[DFT-HSE06] La4NbAs2Te [#10] (remark: without LO-TO splitting): highest optical phonon frequency at Γ = 179 cm^-1
[SCAN0] CsKGe2As2 [#156]: calculated minimum vertical band gap = 1.351 eV, median photon energy of the optical transitions = 4.498 eV
[HSE06+D3(BJ)] Na2PdBr6 [#148], same cell size and shape as Na2PdCl6: calculated minimum vertical band gap = 1.928 eV
[PBE0] In2GaAlP4 [R3m], -1.6% biaxial strain in the (0001) plane: calculated minimum vertical band gap = 2.478 eV
[WC] MgGeZnSe3 [#156]: ΔHf = -0.62 eV atom⁻¹
[Stillinger-Weber (force field)] Cd5Hg2S7 [#160]: isotropic shear modulus μ (Hill approximation) = 36.00 GPa, polycrystalline Young's modulus (Hill) = 90.76 GPa, elastic tensor component C11 = 114.3 GPa, elastic tensor component C12 = 38.72 GPa, elastic tensor component C13 = 35.84 GPa, elastic tensor component C33 = 118.7 GPa
[DFT (LDA)] C6H10Cl4N4Pt [#2], under 1.5 GPa pressure: calculated minimum vertical band gap = 2.293 eV
[DFT-PBEsol] tetragonal CaTiO3, +1.6% strain applied along the [100] axis (remark: doubtful): CBM effective mass = 0.75 m₀
[mBEEF] Ba2ZrS2Te2 [I4/mmm], -1.5% uniaxial strain along [001]: calculated minimum vertical band gap = 0.457 eV
[DFT-PBEsol] Lu2S3 [#70] (remark: doubtful): extinction coefficient κ (λ = 193 nm) = 1.651
[DFT (LDA)] AgCO3 [R-3c]: density of states within about 0.2 eV of the Fermi energy = 0.511 states/eV per atom
[optPBE-vdW] C2H6O6 [#14], under 6 GPa pressure: CBM effective mass = 4.61 m₀